First-principles data

We ran SevenNet-l3i5 (machine-learned potential) on monoclinic Fe2Pd2Ni5 (C2/m) and found that its volume is 12.2 Å³ per atom.

When monoclinic ScAlTa2O8 (P2) (on the lattice of LuAlTa2O8) is calculated with r2SCAN, the median of the energy distribution of optical transitions is 8.628 eV.

We ran LDA on L11 PtCu (-1.5% uniaxial strain along [11-20], other dimensions held) and found that its density of electronic states g(E) within roughly 0.2 eV on either side of the Fermi level is 0.399 states/eV per atom, its mean carrier speed at the Fermi energy is 7.802 10⁵ m/s, its strain-induced change in total energy is 4.287 meV per atom and its stress along the uniaxial loading direction (positive for tension) is -6.820 GPa.

We ran PET-OMat-S (machine-learned potential) on Zr3TaGa2C2 (P-3m1) and found that its Hill-averaged shear modulus GH is 83.82 GPa, its Young's modulus (Voigt–Reuss–Hill average) is 207.5 GPa, its elastic tensor component C11 is 250.8 GPa, its elastic tensor component C12 is 82.45 GPa, its elastic tensor component C13 is 76.76 GPa and its elastic tensor component C33 is 217.3 GPa.

We ran SCC-DFTB+LJ (tight binding) on triclinic C26H10N4 (P-1) (at 6 GPa) and found that its computed direct gap Eg,dir is 0.936 eV.

We ran r2SCAN on triclinic Ir4Pt6Ni2CuAu3 (P1) (at 3 GPa) and found that its volume is 14.5 Å³ per atom.

When cubic Ag3TlZrS4 (P-43m) (+1% biaxial strain in the (001) plane, other dimensions held) is calculated with r2SCAN, the computed direct gap Eg,dir is 2.744 eV.

We ran MACE-MPA-0 (machine-learned potential) on monoclinic Pd2Cu3Au3 (P2/m) and found that its B0 is 139 GPa.

We ran OFR2 on Hf2CrNi (P4/mmm) (on the lattice of Hf2CrPt) and found that its density of electronic states g(E) within roughly 0.2 eV on either side of the Fermi level is 1.032 states/eV per atom, its mean carrier speed at the Fermi energy is 2.937 10⁵ m/s, its spin polarisation near the Fermi level is -41.29 % and its largest local spin magnetic moment μ_spin is 1.243 Bohr magnetons.

We ran r2SCAN on trigonal In2Al4P3Sb3 (P3m1) and found that its formation energy per atom is -0.35 eV atom⁻¹.

We ran HISS on orthorhombic C4H6N2S2Ge (Pmmn) (on the lattice of C4H6N2S2Sn) and found that its computed electronic band gap is 5.05 eV.

We ran r2SCAN on monoclinic Be2HgZnTeSe3 (Cm) (+1.6% biaxial strain in the (001) plane) and found that its unit-cell edge length a is 28.07 Å, its b is 4.041 Å, its c-axis length is 6.808 Å, its ρ_calc is 5.779 g cm⁻³, its average nearest-neighbor distance is 2.403 Å and its d_min(Be–first shell) is 2.266 Å.